Simulation summary

Within r²SCAN, ScW$_2$Si$_2$ in P4/mbm is found to have a density of states within about 0.2 eV of the Fermi energy of 0.546 states/eV per atom.

Zr$_2$AuCu in I4/mmm was studied in HSE12, where its density of states within about 0.2 eV of the Fermi energy equals 0.856 states/eV per atom and its Fermi-surface average of v$_F$ equals 5.241 10⁵ m/s.

Within DFT-LDA, SrPbCu$_2$O$_2$Se$_2$ in P3m1 is found to have a density of states within about 0.2 eV of the Fermi energy of 0.804 states/eV per atom.

Within optB86b-vdW, MnCoPtNi in Pmmm (+0.75% (001) biaxial strain) is found to have a density of states within about 0.2 eV of the Fermi energy of 1.189 states/eV per atom, a Fermi-surface average of v$_F$ of 2.563 10⁵ m/s, a degree of spin polarisation around E$_F$ of 27.74 %, a largest local magnetic moment (spin contribution) of 2.923 μ_B, a strain energy per atom of 1.252 meV/atom and a mean biaxial stress (tension positive) of 2.311 GPa.

Within SCAN, MgNbCu4 in F-43m is found to have a density of states within about 0.2 eV of the Fermi energy of 0.690 states/eV per atom.

BaPtAlSn$_2$ in Imm2 was studied in DFT-LDA, where its density of states within about 0.2 eV of the Fermi energy equals 0.339 states/eV per atom.

MnAu$_2$ in I4/mmm (using the TiAu$_2$ cell parameters) was studied in r²SCAN, where its density of states within about 0.2 eV of the Fermi energy equals 0.339 states/eV per atom, its Fermi-surface average of v$_F$ equals 8.364 10⁵ m/s, its degree of spin polarisation around E$_F$ equals -17.80 % and its largest local magnetic moment (spin contribution) equals 4.238 μ_B. As measured, unstrained MnAu2 (tetragonal, I4/mmm) has an ordered moment of 3.04 μB (for Mn, 290 K).

MnZn2CoSe4 in P-42m (-0.75% uniaxial strain along [001]) was studied in AM05, where its density of states within about 0.2 eV of the Fermi energy equals 0.756 states/eV per atom, its degree of spin polarisation around E$_F$ equals -10.99 % and its largest local magnetic moment (spin contribution) equals 3.974 μ_B.

AuTi2As3 in P-4m2 was studied in DFT-LDA, where its density of states within about 0.2 eV of the Fermi energy equals 0.513 states/eV per atom.

PtPbBiO$_6$ in P312 (+1.2% (0001) biaxial strain) was studied in GGA-PBEsol, where its density of states within about 0.2 eV of the Fermi energy equals 0.378 states/eV per atom, its strain energy per atom equals 2.610 meV/atom and its mean biaxial stress (tension positive) equals 2.457 GPa.

Within r²SCAN, Pd$_2$Cd$_5$Au in Cmmm is found to have a density of states within about 0.2 eV of the Fermi energy of 0.312 states/eV per atom.

Within WC, Cd$_2$Ge in Fm$\bar{3}$m is found to have a density of states within about 0.2 eV of the Fermi energy of 0.232 states/eV per atom, a Fermi-surface average of v$_F$ of 9.808 10⁵ m/s and a single-crystal elastic constant C12 of 54.67 GPa.

IrPdO$_4$ in Cmmm was studied in BLYP, where its density of states within about 0.2 eV of the Fermi energy equals 0.797 states/eV per atom, its degree of spin polarisation around E$_F$ equals 2.06 % and its largest local magnetic moment (spin contribution) equals 0.095 μ_B.

Within r²SCAN, Hf$_2$Ge in I4/mcm (uniaxial strain ∥ [100]: +1.5%) (remark: doubtful) is found to have a density of states within about 0.2 eV of the Fermi energy of 0.315 states/eV per atom.

TaP$_2$ in P6/mmm was studied in HSE, where its density of states within about 0.2 eV of the Fermi energy equals 0.495 states/eV per atom and its Fermi-surface average of v$_F$ equals 7.922 10⁵ m/s.

Within BEEF-vdW, AgCu8 in I4/mmm is found to have a density of states within about 0.2 eV of the Fermi energy of 0.300 states/eV per atom.

TaAs$_2$ in P6$_4$22 was studied in OFR2, where its density of states within about 0.2 eV of the Fermi energy equals 0.540 states/eV per atom.

Within HSE, Zr$_2$MgIn in Pmmm (using the Zr$_2$ZnIn cell parameters) is found to have a density of states within about 0.2 eV of the Fermi energy of 0.508 states/eV per atom and a Fermi-surface average of v$_F$ of 4.518 10⁵ m/s.

Within r²SCAN, SrLaCu2P2 in P-3m1 (on the lattice of SrLaPt2P2) is found to have a density of states within about 0.2 eV of the Fermi energy of 0.331 states/eV per atom, an intraband plasma frequency ω$_p$ (isotropic average) of 2.453 eV, a Drude ħω_p (ab-plane component) of 2.950 eV, a c-axis unscreened plasma energy of 0.804 eV, an orientationally averaged ρλ figure of merit of 30.15 10⁻¹⁶ Ω m² and a resistivity–mean free path product in the basal plane of 21.14 10⁻¹⁶ Ω m².

In2CoNiSb2 in R3m (-1% biaxial strain in the (10-10) plane) was studied in HSE, where its density of states within about 0.2 eV of the Fermi energy equals 0.221 states/eV per atom, its strain energy per atom equals 1.719 meV/atom and its mean biaxial stress (tension positive) equals -1.446 GPa.

Within LDA (VWN), YRh$_3$Ga$_2$ in P6/mmm (remark: doubtful) is found to have a density of states within about 0.2 eV of the Fermi energy of 0.570 states/eV per atom.

Nb$_2$CrRu in Fm$\bar{3}$m was studied in vdW-DF-C09, where its density of states within about 0.2 eV of the Fermi energy equals 0.513 states/eV per atom.

Sn$_2$Ge$_5$Pb in R3m was studied in GGA-PBEsol, where its density of states within about 0.2 eV of the Fermi energy equals 0.146 states/eV per atom, its VRH shear modulus G equals 25.96 GPa, its E$_{VRH}$ equals 66.39 GPa, its single-crystal elastic constant C11 equals 85.81 GPa, its single-crystal elastic constant C12 equals 33.06 GPa and its single-crystal elastic constant C13 equals 28.15 GPa.

Nb$_2$CSi in P6$_3$/mmc was studied in revTPSS, where its density of states within about 0.2 eV of the Fermi energy equals 0.344 states/eV per atom.

Ge2SSeTe2 in Pm, no. 6 was studied in r2SCAN+rVV10, where its density of states within about 0.2 eV of the Fermi energy equals 0.055 states/eV per atom.

Hf2Co in I4/mcm was studied in r²SCAN, where its density of states within about 0.2 eV of the Fermi energy equals 0.939 states/eV per atom.

Within BLYP, CoSnO$_2$ in P6$_3$/mmc (using the CrSnO$_2$ cell parameters) is found to have a density of states within about 0.2 eV of the Fermi energy of 0.169 states/eV per atom.

HfGaAl in P4/nmm was studied in LAK, where its density of states within about 0.2 eV of the Fermi energy equals 0.354 states/eV per atom.

Hf$_2$SnAs$_3$ in P$\bar{4}$m2 (using the Hf$_2$GeAs$_3$ cell parameters) was studied in SCAN, where its density of states within about 0.2 eV of the Fermi energy equals 0.230 states/eV per atom.

Within PBEsol+SOC, TaMoCo$_4$ in F$\bar{4}$3m is found to have a density of states within about 0.2 eV of the Fermi energy of 1.726 states/eV per atom.

Within HSE, CdZr$_2$Au$_3$ in P4/mmm is found to have a density of states within about 0.2 eV of the Fermi energy of 0.547 states/eV per atom.

TiZnGe in P$\bar{6}$m2 was studied in GGA-PBEsol, where its density of states within about 0.2 eV of the Fermi energy equals 0.724 states/eV per atom, its Fermi-surface average of v$_F$ equals 3.011 10⁵ m/s, its intraband plasma frequency ω$_p$ (isotropic average) equals 3.876 eV, its Drude ħω_p (ab-plane component) equals 3.478 eV, its c-axis unscreened plasma energy equals 4.570 eV and its orientationally averaged ρλ figure of merit equals 12.20 10⁻¹⁶ Ω m².